BaTeO₃ (space group #11), (001)-oriented surface, outermost layer O, subsurface Te by r²SCAN -> direction-averaged surface stress (tensile positive) 0.8 N/m
IrMg₃ (space group #185), (0001)-oriented surface, outermost layer 3 Mg, subsurface Mg and, on the other side, outermost layer 3 Mg, subsurface 2 Mg by r²SCAN -> avg. surface energy γ_s 1.01 J m-2, mean direction-averaged surface stress (tensile positive) 1.8 N/m